Computed values

At the PET-MAD-S 1.6 (machine-learned potential) level, TiO [P-62m] (-2.4% biaxial strain in the (10-10) plane) (remark: without LO-TO splitting) shows a highest zone-center phonon of 618 cm-1. At the DFT (PBEsol) level, tetragonal LiInO2 (remark: without LO-TO splitting) shows a highest zone-center phonon of 544 cm-1. At the hybrid DFT (HSE06) level, Na2ScO6Br [R-3] (remark: without LO-TO splitting) shows a highest zone-center phonon of 812 cm-1. At the HSE06+D3 level, LuScTe2BrCl [Pmm2] (remark: without LO-TO splitting) shows a highest zone-center phonon of 279 cm-1. According to hybrid DFT (HSE06), Cu2In [C2/c] (+1.2% biaxial strain in the (010) plane) (remark: without LO-TO splitting) has a highest zone-center phonon of 194 cm-1. At the PET-OMat-S (machine-learned potential) level, CdInSbTe [R3m] (remark: without LO-TO splitting) shows a highest zone-center phonon of 164 cm-1. At the DFT (r2SCAN) level, Cs4Ca2Te3S [Cm] (shear strain of +4.5% between the [001] and [010] directions) (remark: without LO-TO splitting) shows a highest zone-center phonon of 278 cm-1. At the DFT (PBEsol) level, In3Ga4P6As [R3m] (biaxial ε∥ = -1.5%, (0001) plane) (remark: without LO-TO splitting) shows a highest zone-center phonon of 380 cm-1. According to DFT (r2SCAN), PtZnSi4N4 [P42/mcm] (remark: without LO-TO splitting) has a highest zone-center phonon of 1339 cm-1. According to GFN1-xTB (tight binding), GaAlPAs [R3m] (-1% uniaxial strain parallel to [0001]) (remark: without LO-TO splitting) has a highest zone-center phonon of 395 cm-1. At the hybrid DFT (HSE06) level, CdGe2O5 [C2/c] (remark: without LO-TO splitting) shows a highest zone-center phonon of 889 cm-1. According to MACE-MPA-0 (machine-learned potential), Ga7P2N4Sb [R3m] (remark: without LO-TO splitting) has a highest zone-center phonon of 570 cm-1. According to HISS, YAgP [P-6m2] (remark: without LO-TO splitting) has a highest zone-center phonon of 318 cm-1. At the HISS+SOC level, K2CaPbO4 [P2/m] (remark: without LO-TO splitting) shows a highest zone-center phonon of 525 cm-1. According to DFT (r2SCAN), Rb2PtSe2 [Immm] (+2.4% biaxial strain in the (100) plane) (remark: without LO-TO splitting) has a highest zone-center phonon of 210 cm-1. According to DFT (PBEsol), KCN [Pmmn] (+4.5% shear strain between [001] and [100]) (remark: without LO-TO splitting) has a highest zone-center phonon of 2097 cm-1.